Calculated properties

Co₄FeIn₅ [#123], +1.6% [110] uniaxial strain
functional: DFT-PBEsol
average DOS within approximately ±0.2 eV of the Fermi level: 0.847 states/eV per atom
spin polarisation in the vicinity of the Fermi level: -17.07 %
largest local spin magnetic moment μ_spin: 2.245 μB
total energy per atom referenced to zero strain: 1.544 meV per atom
stress along the uniaxial loading direction (positive for tension): 2.190 GPa